compound; symmetry; system; method; remark; result
amorphous In-Ga-Zn-O (In:Ga:Zn = 4:1:1); -; "O atom (neighbours Zn at 1.90 Å (which has 3 O), In at 2.11 Å (5 O), In at 2.14 Å (6 O), In at 2.46 Å (6 O); 2.28 Å from the defect) at an O vacancy (charge +2; the missing O was bonded to 2 In and 1 Zn; nearest metals In at 2.3 Å, Zn at 2.4 Å, In at 2.6 Å, Zn at 2.9 Å and In at 3.1 Å)"; LAK on r2SCAN geometries; "such values missed their lab check; a learned potential made the glass; the sign means little, as η is near 1"; "C_Q (e²qQ/h) of ¹⁷O -1.52 MHz; EFG asymmetry parameter η 0.96"
Si-I; -; substitutional C impurity paired with a substitutional In impurity, charge 0, spin 1/2, about Cs symmetry, nucleus: Si with 4 Si at 2.34 to 2.36 Å, 3.77 Å from the atom with the most spin, mean of 2 alike; DD-PBE0 on HSE06 geometries; the cell is far too small for this state; ∫(ρ↑ − ρ↓) dV over the atom's Voronoi cell 0.013 electrons
zinc-blende ZnSe; F-43m, no. 216; I replacing Se, atoms exchanged with reservoirs of the pure elements; r2SCAN with HSE06 band edges; not checked against measurements; "formation energy (E_F = E_g/2) 0.88 eV; defect charge state q (E_F at midgap) 1 e"
the gas-phase oxidative addition Ru(Me-amd)2(CO) + SiH2Cl2 → Ru(Me-amd)2(SiH2Cl)Cl(CO); -; Me-amd: N,N'-dimethylacetamidinate; r2SCAN-D4//ωB97X-D3(BJ); the same calculation in ωB97M-V missed its lab check on activation energies; enthalpy of the singlet transition state relative to the separated reactants at 298 K -20.7 kJ/mol
monoclinic ZrO2; P21/c, no. 14; C interstitial, spin magnetic moments of 0 and 1 μB in charge states 0 and -1, respectively, metastable in charge state 0; DD-r2SCAN; one charge is never the lowest (negative U); "transition level ε(-/0) measured from the VBM 4.01 eV; transition level ε(-/0) measured down from the CBM 2.00 eV"
gallium at the coincidence-lattice interface of copper (111) with the nitrogen-terminated (111) face of TiN; -; areal solute density 1/0.66 nm⁻², commensurate 4:3 surface cells, θ = 30°, ε(TiN) = -2.4%, -2.4%; RPBE; "the same calculation in r2SCAN missed its lab check; an idealized interface, with no sites tried inside the TiN"; free-surface minus interface segregation energy per solute atom (Rice-Wang, negative = embrittling), with the solute on the Cu fracture surface -0.38 eV
amorphous InGaO_x (In/Ga = 1/5); -; Ga atom (bonded to 5 O at 1.84 to 2.05 Å), no defects, quench #8; HSE06 on r2SCAN geometries; "such values missed their lab check; a learned potential made the glass"; ⁷¹Ga C_Q -12.3 MHz
cubic Ni; Fm-3m, no. 225; step running along the [010] direction on the (100) facet, non-reconstructed (501) vicinal slab, 1 ML step height, 8.7 Å terrace width; RPBE on rescaled PBEsol geometries; such dipoles came out smaller than the few measured ones; step dipole moment per repeat unit (positive when it reduces the work function) 0.175 D
hexagonal La2O3(0001) hydroxylated to 10.0 OH groups/nm²; -; "C atom (in C6H16HfN2; bonded to 3 H and N; one of 2 alike) of the adsorbed product of the step O-H* + O-Hf(NEtMe)3* → (O)2Hf(NEtMe)2* + HNEtMe (earlier: Hf(NEtMe)4 binds at O-H and loses NEtMe as HNEtMe), surface coverage 0.83 nm⁻²"; HSE06 ΔSCF on r2SCAN+rVV10 geometries; "not checked against measurements; one of several forms of this termination; the surface is metastable, as it has a lower form; the product may have lower forms; a little less sure, as it converged slowly"; carbon 1s core-electron binding-energy shift relative to C bonded to 3 H and N in gaseous Hf(NEtMe)4, averaged over 4 such atoms -1.72 eV
clean TiN(100) surface; -; "N atom (in C12H29N3Ta; bonded to C and Ta, and to Ti of the surface) of the adsorbed product of the step Ta(NtBu)(NEt2)3 → Ta(NtBu)(NEt2)2* + NEt2*, surface coverage 0.86 nm⁻²"; r2SCAN ΔSCF on r2SCAN+rVV10 geometries; "its lab check passed, but had no case like this; the product may have lower forms"; N 1s BE shift from the substrate line (initial-state part only) -0.02 eV
a 6-atom Zn cluster on bare rutile TiO2(110); -; unreacted with the surface; GGA-PBEsol; "the same calculation in r2SCAN+rVV10 missed its lab check; depends on the slab's thickness; the flat form isn't level"; relative energy of the upright or heaped isomer with respect to the flat-lying isomer -0.01 eV
θ-Al2O3; C2/m, no. 12; N replacing O paired with an O vacancy, charge 0, spin 1/2, on the O site with 3 Al at a mean 1.83 Å and the O site with 4 Al at a mean 1.93 Å, about Cs symmetry, nucleus: N with 4 Al at 1.83 to 1.92 Å, part of the defect, 4.12 Å from the atom with the most spin; DD-PBE0 on HSE06 geometries; this charge is never the stable one; "¹⁴N isotropic hyperfine coupling constant 10.6 MHz; ¹⁴N dipolar HFCC A_dip (A∥ = A_iso + 2A_dip) 2.00 MHz; ¹⁴N nuclear quadrupole coupling constant 1.20 MHz; ∫(ρ↑ − ρ↓) dV over the atom's Voronoi cell 0.039 electrons"